Simulation summary

formula	space group	method	result
NaAlGeSe3	P21/m	r²SCAN+rVV10	m$_e$* along b 0.16 m_e; electron effective mass m$_e$* at 5° from c 0.45 m_e; conduction-band effective mass 5° off the bc-plane normal 4.7 m_e
Bi$_2$CdF$_{12}$	P$\bar{1}$	r²SCAN+rVV10	6s orbital population per Bi atom (occupied states) 0.9; centroid of the occupied Bi 6s PDOS (E$_{VBM}$ = 0) -7.66 eV; 6p orbital population per Bi atom (occupied states) 0.8; centroid of the occupied Bi 6p PDOS (E$_{VBM}$ = 0) -2.96 eV; 4d orbital population per Cd atom (occupied states) 9.9; centroid of the occupied Cd 4d PDOS (E$_{VBM}$ = 0) -4.27 eV
CaCuF6	R-3m	r²SCAN	EFG tensor eigenvalue V$_{zz}$ for Ca -1.36 ×10²¹ V/m²; electric field gradient asymmetry η at the calcium nucleus 0.00; magnitude of the Ca quadrupole coupling constant 1.35 MHz; highest-frequency Ca NQR line 0.288 MHz; EFG tensor eigenvalue V$_{zz}$ for Cu 0.25 ×10²¹ V/m²; electric field gradient asymmetry η at the copper nucleus 0.00
BaRuV2O8	P-3	r²SCAN shifted to the HSE06 gap	index of refraction at 589 nm for light polarized perpendicular to the c-axis 0.96; real part of the refractive index for E ∥ c at 589 nm 2.25
BaAgP	P$\bar{6}$m2	r²SCAN+rVV10	bulk modulus B 59 GPa
Zr$_4$BiAsP$_2$	P$\bar{6}$m2	r²SCAN	spectral reflectance R(λ) at 450 nm 46 %; spectral reflectance R(λ) at 550 nm 51 %; spectral reflectance R(λ) at 633 nm 49 %; spectral reflectance R(λ) at 650 nm 49 %
LaNiAs$_2$	I$\bar{4}$m2	r²SCAN	5d orbital population per La atom (occupied states) 2.2; 4f orbital population per La atom (occupied states) 0.2; barycentre of the filled part of the La 4f band referenced to the Fermi energy -1.74 eV; 3d orbital population per Ni atom (occupied states) 8.9; barycentre of the filled part of the Ni 3d band referenced to the Fermi energy -1.97 eV; 4s orbital population per As atom (occupied states) 1.6
CaRhPdSn$_2$	P4/nmm	r²SCAN	bare conduction-electron plasma energy E$_p$ 4.41 eV; lowest unscreened intraband plasma energy over electric-field directions 3.40 eV; lowest volume plasmon energy E$_p$ 12.42 eV; LSPR quality factor −ε′/ε″ (λ = 633 nm) 0.55; absorptance averaged over the solar spectrum in the opaque limit 38 %; visible light transmittance of a 10 nm film 34 %